DFT results

| compound | space group | case | functional | remark | result |
|---|---|---|---|---|---|
| RbBa2GeO4F | I4/mcm, no. 140 | - | DFT-r2SCAN | - | calculated density 5.38 g/cm³; decomposition energy ΔE_d (compound minus competing phases) 12 meV/atom; cohesive energy E_c 5.04 eV/atom |
| ordered IrSn1.75Ge0.25 | P-43m, no. 215 | (2 2 1) face | DFT-r2SCAN | - | surface energy 0.92 J/m^2 |
| ScSbO4 | P21/c, no. 14 | - | DFT-r2SCAN | - | calculated density 5.40 g/cm³; decomposition energy ΔE_d (compound minus competing phases) -85 meV/atom; cohesive energy E_c 5.55 eV/atom |
| CsIn2SbAs | R-3m, no. 166 | (01-18) face | r2SCAN+rVV10 | - | surface energy 0.33 J/m^2 |
| ThV(BO3)2 | R-3, no. 148 | temperature: 300, grain: 50 | Boltzmann equation in the hybrid HSE06 | - | mean frequency-normalised phonon linewidth at room temperature from HSE06 Boltzmann transport 3.12 %; κ_C/(κ_P + κ_C) at room temperature (phonon BTE, HSE06) 8.59 % |
| AlCr12Rh7O48 | P1 | - | r2SCAN+U | - | calculated Kane energy at the minimum direct band gap 0.00 eV; calculated offset of the absorption edge above E_g 0.14 eV; birefringence at 589 nm 0.169; n(589 nm) 2.99 |
| MgHgTe2 | R3m | - | r2SCAN+rVV10 | - | bulk modulus K 41 GPa |
| GaSn9 | I-4, no. 82 | (3 0 1) face | DFT-r2SCAN | - | surface energy 0.67 J/m^2 |
| CuBe6 | R-3, no. 148 | spin-orbit: if heavy | DFT-r2SCAN | - | Allen-Dynes logarithmic average frequency ω_ln (r2SCAN, any SOC correction included) 35.8 meV; defect-free London length λ_L calculated with r2SCAN, including the spin-orbit correction if any 35 nm; ξ_0 (clean limit, r2SCAN + any SOC correction) 8243 nm; product λ⟨ω²⟩ of EPC constant and mean square phonon frequency in r2SCAN, with any SOC correction 784 meV² |
| CaAl3 | Pm-3m, no. 221 | - | r2SCAN, for the best-conducting or the mean polarisation | above a zero of ε1 at 1.02 eV that is too damped to count | lowest plasmon excitation energy (polarization-averaged or polarized along the best-conducting direction) 14.12 eV |
| ordered Cd0.5Zn0.5P2 | C2, no. 5 | - | HSEsol | - | ΔE_f -0.20 eV/atom |
| Ta2AsTe | P-6m2 | - | r2SCAN+rVV10 | - | G 92 GPa; elastic modulus (E) 231 GPa |
| Sr2SiB2O7 | P-421m, no. 113 | - | DFT-r2SCAN | - | high-frequency dielectric constant ε_∞ 2.99; lowest zone-center optical phonon frequency 106 cm^-1; highest Γ-point phonon frequency including LO–TO splitting 1352 cm^-1 |
| ordered HgSe0.5S0.5 | I-42d, no. 122 | temperature: 300 | Boltzmann equation in r2SCAN | - | r2SCAN BTE mode-averaged phonon linewidth normalized by frequency at room temperature 13.24 % |
| BaNi3Ge2 | P63/mmc | - | DFT-r2SCAN | - | bulk modulus K 94 GPa |
| CsGaTe2 | C2/c, no. 15 | - | r2SCAN+rVV10, under hydrostatic pressure | - | hydrostatic bulk modulus 13 GPa |
| CsGaSe2-mC64 | C2/c | - | r2SCAN+rVV10 | - | ΔE_f -1.18 eV/atom |
| YIn2O2 | R-3m, no. 166 | - | DFT-r2SCAN | - | volume per atom 20.2 A^3/atom |
| Ga8Ge2O15 | C2/m, no. 12 | - | DFT-r2SCAN | - | magnetization M 0.00 μB/atom |
| Ta2V3Si | P63/mmc, no. 194 | - | DFT-r2SCAN | - | electron-phonon resistivity at 300 K 71.8 μΩ cm |
| YTaB4 | Pbam | - | DFT-r2SCAN | - | calculated E_g 0.00 eV |
| Ni3Ge2 | Pmma, no. 51 | - | DFT-r2SCAN | - | calculated density 8.53 g/cm³; decomposition energy ΔE_d (compound minus competing phases) 10 meV/atom; cohesive energy E_c 4.60 eV/atom; electronic density of states at the Fermi level N(E_F) 0.52 per eV per atom |
| Zr8Tc | R-3, no. 148 | spin-orbit: if heavy | linear response in r2SCAN | - | electron-phonon coupling constant 1.73 |
| Fe2Ru2AlSi3 | Pn-3m | - | DFT-r2SCAN | - | volume per atom 11.5 A^3/atom |